* Pt8Ti (space group I4/mmm, tetragonal): r²SCAN lowest optical phonon at the zone centre (negative if imaginary) 90.80 cm⁻¹
* Cd3BeSe2Te2 (space group Fmm2, orthorhombic): r²SCAN density 5.554 g/cm³, mean distance to the nearest neighbour 2.477 Å, lattice constant a 8.598 Å, lattice constant b 8.741 Å, lattice constant c 12.08 Å, mean distance from Be to its 4 nearest neighbours 2.367 Å
* Zr4AsN2S (space group P-6m2, hexagonal): AM05 density of states within about 0.2 eV of the Fermi level 0.387 states/eV per atom
* zinc-blende ZnO, ε_[001] = -1.2%, uniaxial: rSCAN energy relative to the unstrained cell 0.367 meV/atom, uniaxial stress, positive in tension -0.565 GPa